Simulation summary

Zn2Zr3O8 (C2/m)
functional: r2SCAN
lowest Γ-point phonon frequency excluding acoustic modes (imaginary reported as negative): 80.20 cm⁻¹
relative permittivity εr (electronic contribution, averaged over directions): 4.271
orientationally averaged refractive index in the long-wavelength limit: 2.067